Calculated properties

a Ga3InP3Sb(11-20) slab (P3m1, No. 156) (8.1 Å film) was studied in HISS+SOC, where its ionization potential equals 5.52 eV.
Within r2SCAN, a Cs4O4Ru(0 1 0) slab (C2/m, No. 12) (13.2 Å film) is found to have an ionization potential of 3.00 eV.
A nanosheet of SeSnTeZn (P6_3mc, No. 186) (1 layer) was studied in HSE06 (remark: doubtful), where its ionization potential equals 6.51 eV.
a GaHgSbTe(11-20) slab (R3m, No. 160) (8.9 Å film) was studied in LDA, where its ionization potential equals 5.05 eV.
Within vdW-DF-cx, an AlGa2P3(0 1 0) slab (Cc, No. 9) (17.3 Å film) is found to have an ionization potential of 5.49 eV.
Within HSE12, a CuIn2PSe2(1 0 0) slab (I-4m2, No. 119) (8.2 Å film) is found to have an ionization potential of 5.39 eV.
A sheet of InAlSe3 (R3m) (1 layer) was studied in LDA+SOC (remark: doubtful), where its ionization potential equals 6.25 eV.
an AlAsIn4P4(1 0 0) slab (I-4m2, No. 119) (8.3 Å film) was studied in HSE06, where its ionization potential equals 5.56 eV.